Simulation summary

DFT-r2SCAN predicts that AlIrCaSi2 (space group I-4m2, tetragonal) has a calcium 3d density of states at the Fermi energy per eV per calcium atom of 0.25, an iridium 5d density of states at the Fermi energy per eV per iridium atom of 0.38, an aluminum 3p density of states at the Fermi energy per eV per aluminum atom of 0.089 and a silicon 3p density of states at the Fermi energy per eV per silicon atom of 0.19.

DFT-r2SCAN predicts that Ag2Y3Ge4 (space group C2/m, monoclinic) has an yttrium 4d density of states at the Fermi energy per eV per yttrium atom of 0.63, a silver 4d density of states at the Fermi energy per eV per silver atom of 0.047, a germanium 4s density of states at the Fermi energy per eV per germanium atom of 0.022 and a germanium 4p density of states at the Fermi energy per eV per germanium atom of 0.14.

DFT-r2SCAN predicts that Cu5Te2Se2 (space group C2/m) has a copper 3d density of states at the Fermi energy per eV per copper atom of 0.39, a tellurium 5s density of states at the Fermi energy per eV per tellurium atom of 0.008, a tellurium 5p density of states at the Fermi energy per eV per tellurium atom of 0.87 and a selenium 4p density of states at the Fermi energy per eV per selenium atom of 0.89.

DFT-r2SCAN gives ScInSn (space group Cmcm) a scandium 3d density of states at the Fermi energy per eV per scandium atom of 0.91, an indium 5s density of states at the Fermi energy per eV per indium atom of 0.055, an indium 5p density of states at the Fermi energy per eV per indium atom of 0.30, a tin 5s density of states at the Fermi energy per eV per tin atom of 0.032 and a tin 5p density of states at the Fermi energy per eV per tin atom of 0.20.

DFT-r2SCAN predicts that Pt5Sc (space group P-62m, hexagonal) has a scandium 3d density of states at the Fermi energy per eV per scandium atom of 0.17 and a platinum 5d density of states at the Fermi energy per eV per platinum atom of 0.93.

DFT-r2SCAN predicts that Hf2Mo3Al4 (space group Fmmm) has a hafnium 5d density of states at the Fermi energy per eV per hafnium atom of 0.72, a molybdenum 4d density of states at the Fermi energy per eV per molybdenum atom of 0.51 and an aluminum 3p density of states at the Fermi energy per eV per aluminum atom of 0.30.

DFT-r2SCAN predicts that MgIr3In2 (space group P4/mmm) has an iridium 5d density of states at the Fermi energy per eV per iridium atom of 0.28, an indium 5s density of states at the Fermi energy per eV per indium atom of 0.009 and an indium 5p density of states at the Fermi energy per eV per indium atom of 0.085.

DFT-r2SCAN predicts that Rh2CrSi (space group Cmcm) has a rhodium 4d density of states at the Fermi energy per eV per rhodium atom of 0.54, a chromium 3d density of states at the Fermi energy per eV per chromium atom of 0.50 and a silicon 3p density of states at the Fermi energy per eV per silicon atom of 0.098.

DFT-r2SCAN predicts that Ga6Ru (space group Cmcm, orthorhombic) has a ruthenium 4d density of states at the Fermi energy per eV per ruthenium atom of 0.31, a gallium 4s density of states at the Fermi energy per eV per gallium atom of 0.066 and a gallium 4p density of states at the Fermi energy per eV per gallium atom of 0.12.

DFT-r2SCAN predicts that GaZr10Sb6 (space group P-31m, trigonal) has a zirconium 4d density of states at the Fermi energy per eV per zirconium atom of 0.72, a gallium 4s density of states at the Fermi energy per eV per gallium atom of 0.008, a gallium 4p density of states at the Fermi energy per eV per gallium atom of 0.076, an antimony 5s density of states at the Fermi energy per eV per antimony atom of 0.008 and an antimony 5p density of states at the Fermi energy per eV per antimony atom of 0.076.

DFT-r2SCAN gives ZnNbTi6 (space group P4/mmm, tetragonal) a titanium 3d density of states at the Fermi energy per eV per titanium atom of 1.21, a niobium 4d density of states at the Fermi energy per eV per niobium atom of 0.61 and a zinc 3d density of states at the Fermi energy per eV per zinc atom of 0.019.

DFT-r2SCAN predicts that In5Zn3Sr2 (space group P-4m2, tetragonal) has a strontium 4d density of states at the Fermi energy per eV per strontium atom of 0.39, a zinc 3d density of states at the Fermi energy per eV per zinc atom of 0.008, an indium 5s density of states at the Fermi energy per eV per indium atom of 0.043 and an indium 5p density of states at the Fermi energy per eV per indium atom of 0.28.

DFT-r2SCAN gives Ag5IrCa6 (space group Cmmm, orthorhombic) a calcium 3d density of states at the Fermi energy per eV per calcium atom of 0.65, an iridium 5d density of states at the Fermi energy per eV per iridium atom of 0.25 and a silver 4d density of states at the Fermi energy per eV per silver atom of 0.025.

DFT-r2SCAN predicts that NiTaZr2 (space group P4/mmm, tetragonal) has a zirconium 4d density of states at the Fermi energy per eV per zirconium atom of 0.76, a tantalum 5d density of states at the Fermi energy per eV per tantalum atom of 0.58 and a nickel 3d density of states at the Fermi energy per eV per nickel atom of 0.34.

DFT-r2SCAN predicts that Co9CaSi4 (space group I4/mcm, tetragonal) has a calcium 3d density of states at the Fermi energy per eV per calcium atom of 0.16, a cobalt 3d density of states at the Fermi energy per eV per cobalt atom of 0.41 and a silicon 3p density of states at the Fermi energy per eV per silicon atom of 0.20.

DFT-r2SCAN predicts that titanium diphosphide (space group Pnma, orthorhombic) has a titanium 3d density of states at the Fermi energy per eV per titanium atom of 0.37 and a phosphorus 3p density of states at the Fermi energy per eV per phosphorus atom of 0.073.